First-principles data

Ru₂PAs [Pmc2₁] was studied in PBE, where its lattice constant a equals 3.208 Å, its lattice constant b equals 6.472 Å, its lattice constant c equals 5.675 Å, its density equals 8.683 g/cm³, its mean distance to the nearest neighbour equals 2.326 Å and its shortest distance between two atoms equals 2.258 Å.
Sb replacing Sn in CdZnSnGeO₆ [R3] (1 in 4) was studied in PBE, where its lattice constant a equals 5.329 Å, its lattice constant c equals 15.58 Å, its mean distance from the doped site to its 6 nearest neighbours equals 2.053 Å and its change in volume per atom equals 0.700 %.
ScAgS₂ [R3m] was studied in PBEsol, where its lattice constant a equals 3.702 Å, its lattice constant c equals 20.27 Å, its density equals 4.490 g/cm³, its mean distance to the nearest neighbour equals 2.480 Å and its shortest distance between two atoms equals 2.388 Å.
TiCo3Al2 [Pmma] was studied in PBE, where its lattice constant a equals 5.787 Å, its lattice constant b equals 2.917 Å and its lattice constant c equals 8.646 Å.
barium tin oxide (BaSnO₃) [Imma] was studied in PBEsol, where its lattice constant a equals 5.848 Å, its lattice constant b equals 8.270 Å, its lattice constant c equals 5.848 Å, its density equals 7.141 g/cm³, its mean distance to the nearest neighbour equals 2.237 Å and its mean distance from Ba to its 5 nearest neighbours equals 2.919 Å. Experiment gives BaSnO3 (cubic, Pm-3m) a density of 7.24 g/cm³ (298 K).
P substituting for Te in Hf2SSe2Te [P3m1] (1 in 4) was studied in r²SCAN+D3(BJ), where its lattice constant a equals 3.731 Å, its lattice constant c equals 12.62 Å, its mean distance from the doped site to its 3 nearest neighbours equals 2.530 Å and its change in volume per atom equals -1.757 %.
A (112̄0)-cut slab of CdZn₃S₄ (about 8 Å thick (on the ordered crystal's own axes)) was studied in PBE, where its lattice constant a equals 6.793 Å, its lattice constant b equals 12.94 Å, its mean distance to the nearest neighbour equals 2.323 Å and its height between the outermost atoms equals 6.736 Å.
Ge5Si3C2 [Cm] was studied in r2SCAN, where its lattice constant a equals 19.02 Å, its lattice constant b equals 3.615 Å, its lattice constant c equals 5.134 Å and its β of the conventional cell equals 105.4 °.
Within r2SCAN, Cu₃Sn [P6₃/mmc] is found to have a lattice constant a of 5.536 Å and a lattice constant c of 4.240 Å.
Within PBEsol, Pb₅S₄Se [R3̄m] is found to have a lattice constant a of 4.202 Å, a lattice constant c of 51.44 Å, a density of 7.874 g/cm³, a mean distance to the nearest neighbour of 2.963 Å and a shortest distance between two atoms of 2.953 Å.
Within PBEsol, Hf substituting for Ti (site 1 of 3) in ZrTi3O8 [Pm] (1 in 6) is found to have a lattice constant a of 6.102 Å, a lattice constant b of 3.824 Å, a lattice constant c of 9.249 Å, a mean distance from the doped site to its 5 nearest neighbours of 2.003 Å and a change in volume per atom of 2.603 %.
GeSi5 [I-4m2] was studied in PBEsol, where its lattice constant a equals 3.872 Å, its lattice constant c equals 16.37 Å, its density equals 2.883 g/cm³, its mean distance to the nearest neighbour equals 2.362 Å and its shortest distance between two atoms other than H equals 2.356 Å.